Calculated properties

W on Hf's site near the interface of monoclinic HfO2(001) on amorphous SiO2 (1.1 Å into the monoclinic HfO2 from interface 2, at a site bonded to 7 O) was studied in HSE06 (remark: one site in one model; shallow levels aren't counted; includes a wider rearrangement of the stack), where its stable charge with the Fermi level at the VBM of monoclinic HfO2 equals 2 e and its stable charge with the Fermi level at the CBM of monoclinic HfO2 equals -2 e.